ScMgRh4Al2 (P4/mmm) by DFT-r2SCAN (remark: metallic, and in good metals electrons carry most of the heat) → electronic thermal conductivity by Wiedemann Franz at 300 K 160 W/(m K), bulk over shear modulus 1.86, longitudinal sound speed 6.23 km/s, transverse sound speed 3.49 km/s, mean sound speed 3.88 km/s, Debye temperature 476 K, minimum lattice thermal conductivity 1.2 W/(m K)
orthorhombic Ti$_{3}$MoC$_{3}$ (#63) by DFT-r2SCAN (remark: metallic, and in good metals electrons carry most of the heat) → electronic thermal conductivity by Wiedemann Franz at 300 K 18 W/(m K), bulk over shear modulus 1.55, longitudinal sound speed 8.87 km/s, transverse sound speed 5.22 km/s, mean sound speed 5.79 km/s, Debye temperature 769 K, minimum lattice thermal conductivity 2.1 W/(m K)
orthorhombic MgRhZn (#74) by DFT-r2SCAN (remark: metallic, and in good metals electrons carry most of the heat) → electronic thermal conductivity by Wiedemann Franz at 300 K 75 W/(m K), bulk over shear modulus 2.13, longitudinal sound speed 5.38 km/s, transverse sound speed 2.89 km/s, mean sound speed 3.23 km/s, Debye temperature 385 K, minimum lattice thermal conductivity 0.99 W/(m K)
cubic La$_{6}$Mg$_{23}$C (#225) by DFT-r2SCAN (remark: metallic, and in good metals electrons carry most of the heat) → electronic thermal conductivity by Wiedemann Franz at 300 K 4.4 W/(m K), bulk over shear modulus 1.70, longitudinal sound speed 4.89 km/s, transverse sound speed 2.81 km/s, mean sound speed 3.12 km/s, Debye temperature 315 K, minimum lattice thermal conductivity 0.67 W/(m K)
tetragonal YNiCuGe$_{2}$ (#119) by DFT-r2SCAN (remark: metallic, and in good metals electrons carry most of the heat) → electronic thermal conductivity by Wiedemann Franz at 300 K 58 W/(m K), bulk over shear modulus 2.11, longitudinal sound speed 5.21 km/s, transverse sound speed 2.81 km/s, mean sound speed 3.14 km/s, Debye temperature 369 K, minimum lattice thermal conductivity 0.94 W/(m K)
cubic V$_{6}$CoPd (#200) by DFT-r2SCAN (remark: metallic, and in good metals electrons carry most of the heat) → electronic thermal conductivity by Wiedemann Franz at 300 K 6.6 W/(m K), bulk over shear modulus 2.10, longitudinal sound speed 6.79 km/s, transverse sound speed 3.66 km/s, mean sound speed 4.09 km/s, Debye temperature 517 K, minimum lattice thermal conductivity 1.4 W/(m K)
orthorhombic Ca$_{2}$Zn$_{3}$ (#71) by DFT-r2SCAN (remark: metallic, and in good metals electrons carry most of the heat) → electronic thermal conductivity by Wiedemann Franz at 300 K 39 W/(m K), bulk over shear modulus 1.67, longitudinal sound speed 4.43 km/s, transverse sound speed 2.55 km/s, mean sound speed 2.83 km/s, Debye temperature 299 K, minimum lattice thermal conductivity 0.67 W/(m K)
TiMnAs2 (P-3m1) by DFT-r2SCAN (remark: metallic, and in good metals electrons carry most of the heat) → electronic thermal conductivity by Wiedemann Franz at 300 K (PBEsol) 22 W/(m K), bulk over shear modulus 1.43, longitudinal sound speed 5.37 km/s, transverse sound speed 3.23 km/s, mean sound speed 3.57 km/s, Debye temperature 410 K, minimum lattice thermal conductivity 0.98 W/(m K)
rhombohedral BaCuGa$_{2}$ (#166) by DFT-r2SCAN (remark: metallic, and in good metals electrons carry most of the heat) → electronic thermal conductivity by Wiedemann Franz at 300 K 23 W/(m K), bulk over shear modulus 1.81, longitudinal sound speed 3.91 km/s, transverse sound speed 2.20 km/s, mean sound speed 2.45 km/s, Debye temperature 254 K, minimum lattice thermal conductivity 0.56 W/(m K)
hexagonal Ca$_{2}$Au$_{6}$Ge$_{3}$ (#189) by DFT-r2SCAN (remark: metallic, and in good metals electrons carry most of the heat) → electronic thermal conductivity by Wiedemann Franz at 300 K (PBEsol + spin-orbit coupling) 13 W/(m K), bulk over shear modulus 4.70, longitudinal sound speed 3.12 km/s, transverse sound speed 1.27 km/s, mean sound speed 1.44 km/s, Debye temperature 156 K, minimum lattice thermal conductivity 0.42 W/(m K)
orthorhombic ordered TiGe$_{0.5}$Si$_{1.5}$ (#59) by DFT-r2SCAN (remark: metallic, and in good metals electrons carry most of the heat) → electronic thermal conductivity by Wiedemann Franz at 300 K 38 W/(m K), bulk over shear modulus 1.23, longitudinal sound speed 7.52 km/s, transverse sound speed 4.70 km/s, mean sound speed 5.17 km/s, Debye temperature 630 K, minimum lattice thermal conductivity 1.6 W/(m K)
tetragonal Ti$_{2}$Ge (#140) by DFT-r2SCAN (remark: metallic, and in good metals electrons carry most of the heat) → electronic thermal conductivity by Wiedemann Franz at 300 K 26 W/(m K), bulk over shear modulus 1.39, longitudinal sound speed 6.86 km/s, transverse sound speed 4.16 km/s, mean sound speed 4.59 km/s, Debye temperature 541 K, minimum lattice thermal conductivity 1.3 W/(m K)